Computed values

With r²SCAN molecular dynamics, we obtain for the recoil ejection of HfCl4 from the surface of bare a-HfO₂ modified by 2:1 Cl-for-O replacement (7.5/nm²) (kick along the outward normal to the group HfCl4 as a whole with ligands that it shared with its neighbours, which has 2 Hf-Cl and 1 Cl-Hf bonds to the surface and whose Hf lies 1.39 Å below the highest atom, 1.19 nm² cell at 0 K, one trajectory after a recoil of 5.693 eV) (remark: a learned potential made the glass) a vertical displacement of HfCl₄ at 251.04 fs of 3.52 Å, a vertical displacement of HfCl₄ at 299.03 fs of 4.00 Å, a vertical displacement of HfCl₄ at 353.03 fs of 4.51 Å, a vertical displacement of HfCl₄ at 410.03 fs of 5.01 Å, a vertical displacement of HfCl₄ at 470.03 fs of 5.50 Å and a vertical displacement of HfCl₄ at 536.03 fs of 6.00 Å.

With r2SCAN meta-GGA, we obtain for Si_{Al}–Zn_{Al} in wurtzite aluminum nitride (in its lowest form at each charge) (remark: not checked against measurements) a relaxation volume in charge state 0 of 0.1 Å^3, a slope of the defect formation energy versus biaxial strain in the (001) plane (tensile positive) for charge state 0 of 10 meV/%, a strain sensitivity of the defect formation energy under [100] uniaxial tensile stress, signed minimum over orientations (q = 0) of -4 meV/% and a strain derivative of the defect formation energy for uniaxial stress along [100] (tensile strain positive), charge state 0, maximum over defect orientations of 8 meV/%.

Calculations on B_Ga at a c-type screw threading dislocation in gallium(III) nitride (GaN) [P6₃mc] (Burgers vector [0001], line along [0001], lowest core structure found, one defect per 10.4 Å of line) with r2SCAN meta-GGA (remark: not checked against measurements) yield a charge transition level ε(+2/0) at the dislocation core, relative to the bulk VBM of 1.26 eV and a charge transition level ε(0/-2) at the dislocation core, relative to the bulk VBM of 2.16 eV.

With r²SCAN molecular dynamics, we obtain for one impact of a neutral 15 eV Ar atom on bare Ru(0001) (incident along the normal, on a line that passes 0.77 Å from Ru at the top and 1.30 Å from Ru 2.0 Å below the top, slab at 0 K, depths below the host's highest atom, negative above it) (remark: one trajectory, not a mean) a projectile–nearest-atom separation at 64.8 fs of 2.45 Å, a projectile–nearest-atom separation at 76.3 fs of 2.89 Å, a projectile–nearest-atom separation at 87.5 fs of 3.40 Å, a projectile–nearest-atom separation at 109.7 fs of 4.11 Å and a projectile–nearest-atom separation at 120.8 fs of 4.53 Å.

With LAK on r²SCAN geometries, we obtain for an O atom (bonded to 2 In and 2 Zn; 3.08 Å from the defect) at an O vacancy holding one H (charge -1; as H on metal; the missing O was bonded to 2 In and 1 Ga; nearest metals In at 1.9 Å, Ga at 1.9 Å, In at 2.4 Å, Zn at 2.6 Å and Zn at 3.3 Å) in amorphous multicomponent oxide with In, Ga and Zn cations in a mole ratio of 2:1:3 (remark: such values missed their lab check; a learned potential made the glass; it may ionize in a larger cell; metals trap two of the electrons, and in HSE06 such forms are almost never as stable as charge +1) a nuclear quadrupole coupling constant C_Q of ¹⁷O of 2.60 MHz.

With r²SCAN on r²SCAN+rVV10 geometries, we obtain for an O atom (in a molecule with no bond to the surface; bonded to H and O; accepting an H bond from O, donating an H bond to O; one of 2 alike) of intact adsorbed H2O2 on (OH + H)/Si(100)-(2×1) (one pair per dimer, all OH on one side of the row) (coverage 0.85 per nm²) (remark: the surface is metastable, as it has a lower form; at best metastable, as a reacted form is lower; less sure, as electrons probably drifted into a level that the hole pulls down; a charge-transfer final state, so the main line may lie higher) a net Bader charge of the core-ionized oxygen atom, core-hole charge included of -0.49 e and a change in adsorbate Bader electron population from the ground state to the core-hole state (overestimates electron transfer) of 0.51.

Calculations on the pre-reaction complex of the gas-phase protolysis Ti(NH₂)₃I + NH₃ → Ti(NH₂)₄ + HI (singlet) with PBE0-D3(BJ)//ωB97X-D3(BJ) (remark: not checked against measurements) yield a ΔH(298 K) relative to separated reactants of -42.6 kJ/mol.

With r²SCAN+rVV10 on rescaled rev-vdW-DF2 geometries, we obtain for Cu_Ti in TiSi(210) (Si/Ti-terminated, site depth 3.1 Å) (axes b < c < a) (remark: the same calculation in rev-vdW-DF2 missed its lab check on pure metals) a Cu-for-Ti substitution energy vs. solid copper and titanium of 2.94 eV and an energy change on moving the impurity to this site from an equivalent site 5.1 Å below the surface of -0.17 eV.

Calculations on SiH₂Cl₂* scission to SiHCl₂* + H* on Si-terminated IrSi (011) (axis convention b < a < c) precovered by 5.1 F nm⁻² (1.57 nm² cell) with r²SCAN+rVV10//rev-vdW-DF2 (remark: not checked against measurements; it may split as it lands) yield a reaction energy with each species adsorbed separately of -1.64 eV.

With r2SCAN meta-GGA, we obtain for vacancy-assisted Zn migration in tungsten carbide (WC) [P6̄m2] (on C's site, paired with a vacancy of C) a Bader charge on Zn in the most stable configuration of -0.44 e, a local magnetic moment on Zn in the most stable configuration of 0 Bohr magnetons, a ground-state relaxation volume of 9.5 Å^3, a minimum Zn-W distance in the ground state of 2.31 Å and a minimum Zn-C distance in the ground state of 2.84 Å.

With B3LYP-D4/C-PCM, we obtain for the intermediate in the aqueous cleavage of the Si-Si bond of SiH(OSiH3)2-SiH3 (a cluster model of silicon's native oxide) by water (helped by H3PO4) (3 further explicit waters, etchant at 1 mol/L, associative path; at this point: adduct) a Si(central)–Si(leaving) bond length of 2.350 Å.

With PBEsol ΔSCF on r²SCAN+rVV10 geometries, we obtain for a Cl atom (bonded to Si, and to Zr of the surface; accepting an H bond from O) of intact adsorbed Si(nPr)Cl3 on hydroxylated (1̄11) surface of monoclinic ZrO₂ with 4.5 bridging OH groups per nm² (coverage 0.75 per nm²) (remark: its lab check passed, but had no case like this; partly dissociated, with a bond stretched by over 18%; at best metastable, as a reacted form is lower; a bond of the surface opens) a Cl 2p3/2 binding energy (referenced to the vacuum level of the adsorbate-free surface, calibrated to one measured line) of 203.65 eV.

With LAK with a full core hole on r²SCAN geometries, we obtain for an O atom (neighbours Zn at 1.95 Å (which has 4 O), Zn at 1.96 Å (4 O), Zn at 1.96 Å (4 O), Zn at 2.01 Å (4 O)) in amorphous indium zinc oxide with an atomic In:Zn ratio of 1:5 (defect-free, quenched sample 4, 1 eV broadening, energy scale calibrated to ZnO's measured peak) (remark: such values missed their lab check; a learned potential made the glass) an oxygen K-edge XAS onset (0.25 Mb cross-section threshold) of 532.09 eV, an O K-edge XAS intensity-weighted average energy (IWAE, 528–548 eV) of 538.54 eV, an energy of the 1st of 3 peaks in the oxygen K-edge X-ray absorption spectrum of 535.3 eV, a position of the 2nd of 3 oxygen K-edge absorption peaks of 543.1 eV and an energy position of peak 3 of 3 in the O K-edge absorption spectrum of 546.4 eV.

Calculations on an isolated Y atom dissolved interstitially in an amorphous Si-rich SiN:H dielectric (H atomic fraction 13%) (mean over cells' lowest sites) with DD-PBE0 on r²SCAN geometries (remark: not checked against measurements; the glass is a bond-switching model; a charge between them is left out, as it didn't stay on the guest) yield a (+3/+1) level relative to the valence band maximum of 0.87 eV.

With RPBE//rev-vdW-DF2, we obtain for Sc(cyclo[CCHCHCHCH])(Me-amd)Cp adsorbed on Sc/Si-terminated ScSi(010) (axes c < a < b) (Me-amd: N,N'-dimethylacetamidinate) (remark: the same calculation in rev-vdW-DF2 missed its lab check; an adsorbate's ring lies on the surface, and has nearly left its metal) a ΔE_f [Sc(s), CH₄(g), NH₃(g), H₂(g) reference] of 15.13 eV.

Calculations on Ge–O bond cleavage in Ge(OH)₃-OSiH₃ (a cluster model of SiGe oxide) by HF in aqueous solution (no further explicit waters, etchant at 1 mol/L, associative path) with LC-ωPBE-D3(BJ)/SMD//B3LYP-D4 (remark: this method missed its lab check) yield a ΔG_PC relative to isolated reactants (T = 25 °C) of 6.3 kJ/mol.

With optB88-vdW//rev-vdW-DF2, we obtain for the reaction Ir(MeCp)(chd)* → Ir(cyclo[C(CH2)CHCHCHCH])(chd)* + H* on Ir(211) precovered with 5.5 H per nm² (1.82 nm² cell, chd: 1,3-cyclohexadiene) (remark: the same calculation in rev-vdW-DF2 missed its lab check on clean surfaces' barriers; it binds differently on the clean surface) a TS energy shift, covered minus clean surface, gas-referenced of 0.52 eV.

With rev-vdW-DF2, we obtain for the reaction AlH3(N(CH3)3)* → AlH3* + N(CH3)3* on Al/Sc-terminated Al3Sc(111) precovered with 5.2 I per nm² (1.16 nm² cell) (remark: this method missed its lab check on clean surfaces' barriers; no saddle was found on the path) a top of the proposed energy profile, with the gas-phase reactant as the zero of energy of 0.00 eV and a shift in the gas-referenced energy maximum of the proposed path relative to the clean surface of 0.84 eV.

With transition-state theory on HSE06-D3(BJ)//r²SCAN+rVV10 with a ωB97M-V cluster correction, we obtain for the etch step (*N)2SiF2 + HF(g) + H2O(g) → (*N)SiF3 + *NH + H2O(g) (HF breaking the Si-N back bond, with H2O as the proton's relay; once the site has reacted with 1 HF) on amorphous Si₃N₄ surface terminated with 4.3 NH₂ and 4.3 NH per nm² (at the Si that starts bonded to F at 1.59, F at 1.61, N at 1.73 and N at 1.75 Å, whose 1.73 Å bond breaks, 1.16 nm² cell) (remark: r2SCAN+rVV10 missed its lab check on barriers; a proton is already shared or passed in the adsorbed state; its edge-sharing tetrahedra may be unusually reactive; one patch of a glass that a learned potential made; one site of one small amorphous model; the surface is metastable, as it has a lower form) a log10 of the rate constant in s⁻¹ for reaction from the adsorbed state at 25 °C of -12.8 and a log10 of the rate constant in s⁻¹ for reaction from the adsorbed state at 250 °C of -2.3.

With binary-encounter-Bethe (BEB) theory on Hartree-Fock orbitals with an ωB97M-V threshold, we obtain for gaseous AlH(SiMe3) (name: hydrido(trimethylsilyl)aluminium) (remark: this method missed its lab check) a peak value of the total electron ionisation cross-section Q_ion of 16.5 Å².

With r²SCAN+rVV10, we obtain for Al(111) with adsorbed N₂ and no other surface species or termination layer (coverage 0.91 per nm², intact) a deformation energy of the substrate of 0.00 eV, an E(adsorbate in adsorbed geometry) − E(relaxed free adsorbate) of 0.00 eV, a ΔE_int of the deformed adsorbate and slab of -0.08 eV, a nonlocal dispersion component of E_ads of -0.06 eV, a ΔE_ZPE on adsorption of 0.00 eV and a highest harmonic vibrational frequency of the adsorbate of 2420 cm-1.

Calculations on an O atom (bonded to 2 In and 1 Zn; to 3 In and 1 Zn without the defect; 2.53 Å from the defect) at an O vacancy holding one H (charge -1; as H on metal; the missing O was bonded to 3 In and 1 Zn; nearest metals Zn at 1.7 Å, In at 1.9 Å, In at 2.7 Å, Zn at 3.1 Å and In at 3.2 Å) in amorphous multicomponent oxide with In, Ga and Zn cations in a mole ratio of 5:1:6 with LAK on r²SCAN geometries (remark: such values missed their lab check; a learned potential made the glass; metals trap two of the electrons, and in HSE06 such forms are almost never as stable as charge +1) yield a nuclear quadrupole coupling constant C_Q of ¹⁷O of -2.89 MHz.

With LAK on r²SCAN geometries, we obtain for an O atom (bonded to 1 In and 3 Zn; 3.51 Å from the defect) at an O vacancy holding one H (charge -1; as H on metal; the missing O was bonded to 1 In and 3 Zn; nearest metals Zn at 1.9 Å, Zn at 2.0 Å, Zn at 2.1 Å, In at 2.2 Å and Zn at 3.1 Å) in amorphous In-Zn oxide (In:Zn = 1:3) (remark: such values missed their lab check; a learned potential made the glass; it may ionize in a larger cell; metals trap two of the electrons, and in HSE06 such forms are almost never as stable as charge +1) a nuclear quadrupole coupling constant C_Q of ¹⁷O of -1.68 MHz.

With TASK, we obtain for an N vacancy near the interface of Si3N4 on the polar faces of GaN (2.2 Å into the amorphous Si3N4 from interface 2, the N face, (000-1), of GaN against Si3N4, at a site bonded to 3 Si) (remark: one site in one model; one charge is only metastable; the same calculation in HSE06 missed its lab check) an E(0/-1) − E_V, with E_V of GaN of 3.78 eV.